First-principles data

wurtzite GaN (P63mc), Be on Ga's site next to Mn on Ga's site, charge +1, Cs symmetry; PBEsol at r²SCAN's lattice; average Be–N bond length over 3 bonds to the defect Be: 1.752 Å